Simulation summary

DFT (r2SCAN) run on oxygen-vacancy–sulfur complex near the amorphous SiO2/amorphous InGaZnO4 interface (model no. 2), z = 0.4 Å into amorphous SiO2, with z = 0 at interface 1 (remark: one site in one model; a metastable level in HSE06; the defect moves or rebonds away from this site; includes a wider rearrangement of the stack; the same calculation in HSE06 missed its lab check) finished: ε(+2/+1) − E_VBM, a-InGaZnO4 = 0.41 eV